DFT results

Within r²SCAN+rVV10, the etch step (*NH)3SiF + H2O(g) → (*NH)2SiF(OH) + *NH2 (H2O breaking the Si-N back bond; NH in place of three of the site's O neighbours) on α-cristobalite SiO2(101) with 4.9 single silanols per nm² (1.63 nm² cell) is found to have a zero-point energy correction to the activation barrier, relative to the adsorbed state of -0.09 eV, a ZPE correction to ETS (referenced to separated reactants) of 0.03 eV, a ZPE correction to the adsorption energy before reaction of 0.11 eV and a difference in zero-point vibrational energy between the product and the separated reactants of 0.12 eV.
Within r²SCAN+rVV10, the etch step (*Ge)SiF3 + *Ge-F → *Ge + *Ge + SiF4(g) (SiF4 leaving, with a neighbour's F; once the site has reacted with 2 F2; Ge in place of three of the site's Si neighbours) on dimer-reconstructed Si(100)-(2×1) surface with each dimer atom capped by one F (1.18 nm² cell) is found to have a zero-point-energy contribution to the activation barrier of -0.01 eV and a ZPE correction to ΔEr to the separated products of -0.02 eV.